| Formula | Symmetry | Method | Remark | Mixing energy relative to PbO2 and HfO2 in the P42/mnm structure [meV per atom] |
|---|---|---|---|---|
| tetragonal HfPbO4 | I4_1md | SCAN+rVV10 | doubtful: the cell and its end members may not have kept one structure | 36.77 |
| orthorhombic HfPb3O8 | Immm | r2SCAN meta-GGA | doubtful: the cell and its end members may not have kept one structure | 19.32 |